First-principles data

Task: estimate the DFT-r2SCAN result for P4 Pt1 Sr3 (Immm, no. 71).
Answer: closest P–P contact distance 2.25 Å, minimum platinum–phosphorus bond distance d$_{min}$ 2.41 Å and minimum strontium–phosphorus bond distance d$_{min}$ 3.05 Å

Task: estimate the DFT-r2SCAN result for Cu2PdSiS4 (I-42m).
Answer: real part of the dielectric constant at a wavelength of 633 nm 0.87 and imaginary part of the dielectric function at 633 nm 1.4

Task: estimate the DFT-r2SCAN result for lanthanum arsenate (LaAsO$_4$) (I4$_1$/a, no. 88).
Answer: energy separation between the two highest valence bands 0.00 eV

Q: What does DFT-r2SCAN give for Fe6 Hf1 Ti5 (Cmmm, no. 65)?
A: The net spin moment is 0.00 μ_B/atom.